First-principles data

r2SCAN meta-GGA predicts that Nb2Mo5 intermetallic (C2/m, #12) (biaxially strained by -1.5% in the (001) plane) has a mean atomic volume of 16 Å³/atom.
PET-MAD-S 1.6 (machine-learned potential) gives C4GeSi3 (Cm, #8) (38% unlike-species pairs, Cm ordering) an energy per atom referenced to the Cm-ordered phase with 42% unlike pairs of -0.689 meV atom⁻¹.
PET-MAD-S 1.6 (machine-learned potential) predicts that TiRu2MoN4 (titanium ruthenium molybdenum nitride) (P-3m1, #164) (pressurized to 12 GPa) has a mean atomic volume of 9 Å³/atom.
mBEEF predicts that xenon difluoride (XeF2) (I4/mmm, #139) (+0.75% [001] uniaxial strain) has an electron effective mass m* of 1.75 m0.